Compound; Symmetry; Case; Functional; Computed smallest direct gap [eV]
Al2AgLiSe4; I-42m; +5.4% shear, axes [110] and [001]; SCAN; 2.061
N4S5; P2_1; -; TASK; 1.080